DFT results

We ran r2SCAN, against HSE06's band edges on Tl incorporated on the Pb sublattice in monoclinic Pb2TeO5 (C2/c) and found that its acceptor ionisation energy (E_A − E_V) is 1.21 eV and its deepest defect transition level, from the nearer of the VBM and CBM is 1.21 eV.
When Be incorporated on the Al sublattice in trigonal Al3SiCN3 (P3m1) is calculated with a hydrogen-like model (on r2SCAN's band mass) (remark: a hydrogen-like estimate), the acceptor ionisation energy (E_A − E_V) is 0.17 eV and the deepest defect transition level, from the nearer of the VBM and CBM is 0.17 eV.
When Na on Ca's site in Ca3Sb2 (Pnma) is calculated with a hydrogen-like model (on r2SCAN+rVV10's band mass), the acceptor ionisation energy (E_A − E_V) is 0.05 eV and the deepest defect transition level, from the nearer of the VBM and CBM is 0.05 eV.
We ran r2SCAN, against HSE06's band edges on Mg incorporated on the Y sublattice in trigonal Y2HgO4 (P-3m1) and found that its acceptor ionisation energy (E_A − E_V) is 1.21 eV and its deepest defect transition level, from the nearer of the VBM and CBM is 1.21 eV.